Computed values

When B2 W₀.₅Mo₀.₅ in Pm3̄m is calculated with LDA (remark: doubtful: it includes the strain energy of another functional's geometry), the structural energy difference relative to the Ama2 form is -104.4 meV/atom.